When trigonal B2NSb (space group P3m1) is calculated with r2SCAN, the E_f is 0.78 eV atom⁻¹. When PbSrNb2O6 (space group I-42m) is calculated with MACE-MPA-0 (machine-learned potential), the E_f is -2.50 eV atom⁻¹.